Simulation summary

1. amorphous HfO$_{2}$ surface at a coverage of 6.7 OH per nm², C atom (in a molecule with no bond to the surface; bonded to H and 2 C; one of 2 alike) of intact adsorbed pyrrole, coverage 0.84 per nm²: PBEsol ΔSCF on r²SCAN+rVV10 geometries (remark: its lab check passed, but had no case like this; one small patch, and a learned potential made the glass) E$_{B}$(C 1s) (adsorbate-free surface E$_{vac}$ = 0, calibrated to one experimental line) 289.08 eV
2. clean Cu$_{2}$O(111) slab, C atom (in C8H21N2Si; bonded to 2 H, N and C; one of 4 alike) of reacted SiH2(NEt2)2 (split into C8H21N2Si (on Cu and O) and H (on Cu)), coverage 0.81 per nm²: r²SCAN ΔSCF on r²SCAN+rVV10 geometries (remark: its lab check passed, but had no case like this; another termination may be more stable; the surface is metastable, as it has a lower form; includes a rearrangement of the slab; other products may be lower) E$_{B}$(C 1s) (adsorbate-free surface E$_{vac}$ = 0, calibrated to one experimental line) 291.66 eV
3. OH-terminated α-cristobalite SiO$_{2}$(101) bearing 4.9 single Si–OH groups per square nanometer, C atom (in C4H10InO3; bonded to 2 H, C and In) of the adsorbed product of the step O-InEt2* + O3 → O-InEt(OOOEt)* (earlier: InEt3 binds at O-H and loses Et as C2H6), coverage 0.61 per nm²: r²SCAN ΔSCF on r²SCAN+rVV10 geometries (remark: its lab check passed, but had no case like this; the product may have lower forms) E$_{B}$(C 1s) (adsorbate-free surface E$_{vac}$ = 0, calibrated to one experimental line) 289.95 eV
4. bare Mo(110), C atom (bonded to 3 H, and to 2 Mo of the surface) of intact adsorbed AlHMe2, coverage 0.89 per nm²: PBEsol ΔSCF on r²SCAN+rVV10 geometries (remark: its lab check passed, but had no case like this; partly dissociated, with a bond stretched by over 18%; at best metastable, as a reacted form is lower) C 1s binding energy (referenced to the Fermi level, calibrated to one measured line) 284.17 eV
5. 0.5 ML O(3-fold hollow)/W(110)-(2×1), C atom (in C2H5S; bonded to 2 H, C and S) of reacted EtSH (split into C2H5S (on W) and H (on W)), coverage 0.88 per nm²: RPBE ΔSCF on r²SCAN+rVV10 geometries (remark: its lab check passed, but had no case like this; other products may be lower) C 1s binding energy (referenced to the Fermi level, calibrated to one measured line) 284.71 eV
6. amorphous InGaZnO$_{4}$ surface at a coverage of 6.9 OH per nm², C atom (in C8H18N2W; bonded to 3 H and C; one of 6 alike) of the adsorbed product of the step O-H* + O-W(NtBu)2(NMe2)* → (O)2W(NtBu)2* + HNMe2 (earlier: W(NtBu)2(NMe2)2 binds at O-H and loses NMe2 as HNMe2), coverage 0.86 per nm²: PBEsol ΔSCF on r²SCAN+rVV10 geometries (remark: its lab check passed, but had no case like this; one small patch, and a learned potential made the glass; the surface is metastable, as it has a lower form; the product may have lower forms) E$_{B}$(C 1s) (adsorbate-free surface E$_{vac}$ = 0, calibrated to one experimental line) 289.61 eV
7. (OH + H)/Si(100)-(2×1) (one pair per dimer, all OH on one side of the row), C atom (in a molecule with no bond to the surface; bonded to 2 H, N and C; one of 3 alike) of intact adsorbed NEt3, coverage 0.85 per nm²: PBEsol ΔSCF on r²SCAN+rVV10 geometries (remark: the surface is metastable, as it has a lower form) E$_{B}$(C 1s) (adsorbate-free surface E$_{vac}$ = 0, calibrated to one experimental line) 290.49 eV
8. unfunctionalized (0001) face of hexagonal La$_{2}$O$_{3}$, C atom (bonded to 3 H and N; one of 4 alike) of intact adsorbed SiMe2(NMe2)2, coverage 0.83 per nm²: PBEsol ΔSCF on r²SCAN+rVV10 geometries (remark: its lab check passed, but had no case like this; a little less sure, as it converged slowly) E$_{B}$(C 1s) (adsorbate-free surface E$_{vac}$ = 0, calibrated to one experimental line) 289.72 eV
9. bare Pd(111), C atom (in C2H5; bonded to 2 H and C, and to Pd of the surface) of the adsorbed product of the step ZnEt2 → ZnEt* + Et*, coverage 0.95 per nm²: RPBE ΔSCF on r²SCAN+rVV10 geometries (remark: its lab check passed, but had no case like this; the product may have lower forms) C 1s binding energy (referenced to the Fermi level, calibrated to one measured line) 283.18 eV
10. clean GaN(10-10) slab, C atom (in C8H13Pt; bonded to H, 2 C and Pt; one of 2 alike) of reacted Pt(MeCp)Me3 (split into C8H13Pt (on Ga and N) and CH3 (on Ga)), coverage 1.01 per nm²: PBEsol ΔSCF on r²SCAN+rVV10 geometries (remark: its lab check passed, but had no case like this; other products may be lower) E$_{B}$(C 1s) (adsorbate-free surface E$_{vac}$ = 0, calibrated to one experimental line) 289.80 eV
11. amorphous Si$_{3}$N$_{4}$ (F: 4.3 nm⁻², NH: 4.3 nm⁻²), C atom (bonded to 3 H and C) of intact adsorbed EtOH, coverage 0.86 per nm²: PBEsol ΔSCF on r²SCAN+rVV10 geometries (remark: its lab check passed, but had no case like this; one small patch, and a learned potential made the glass; the surface is metastable, as it has a lower form) E$_{B}$(C 1s) (adsorbate-free surface E$_{vac}$ = 0, calibrated to one experimental line) 290.72 eV
12. clean GaAs(110) slab, C atom (bonded to 3 H and C; one of 4 alike) of intact adsorbed Si(OEt)4, coverage 0.74 per nm²: r²SCAN ΔSCF on r²SCAN+rVV10 geometries (remark: its lab check passed, but had no case like this) E$_{B}$(C 1s) (adsorbate-free surface E$_{vac}$ = 0, calibrated to one experimental line) 290.44 eV
13. bare Ir(111), C atom (bonded to H and 2 C, and to Ir of the surface) of intact adsorbed (1,5-cyclooctadiene)(ethylcyclopentadienyl)iridium, coverage 0.63 per nm²: RPBE ΔSCF on r²SCAN+rVV10 geometries (remark: its lab check passed, but had no case like this; partly dissociated, with a bond stretched by over 18%) C 1s binding energy (referenced to the Fermi level, calibrated to one measured line) 283.70 eV
14. (-111)-oriented monoclinic ZrO$_{2}$ after surface hydroxylation (4.5 × 10¹⁴ OH/cm² in bridging sites), C atom (bonded to 3 H and O; one of 4 alike) of intact adsorbed Hf(OMe)4, coverage 0.75 per nm²: r²SCAN ΔSCF on r²SCAN+rVV10 geometries (remark: its lab check passed, but had no case like this; a bond of the surface opens) E$_{B}$(C 1s) (adsorbate-free surface E$_{vac}$ = 0, calibrated to one experimental line) 291.28 eV
15. clean Co(0001) surface, C atom (bonded to 3 H and C) of intact adsorbed EtCOOH, coverage 1.19 per nm²: RPBE ΔSCF on r²SCAN+rVV10 geometries (remark: its lab check passed, but had no case like this; the hole is probably overscreened in this small cell) C 1s binding energy (referenced to the Fermi level, calibrated to one measured line) 285.40 eV
16. clean Cu(111) surface, C atom (in C10H14CuO4; bonded to H, 2 C and Cu) of the adsorbed product of the step Cu(acac)2 → Cu(acac)* + acac*, coverage 1.14 per nm²: r²SCAN ΔSCF on r²SCAN+rVV10 geometries (remark: its lab check passed, but had no case like this; the product may have lower forms) C 1s binding energy (referenced to the Fermi level, calibrated to one measured line) 284.15 eV